First-principles data

Ca3YPt4 in I4/mmm was studied in PET-OMAD-S (machine-learned potential), where its enthalpy of formation equals -0.91 eV atom⁻¹.

TiV4Mo in F-43m was studied in r2SCAN meta-GGA, where its compression modulus equals 193 GPa.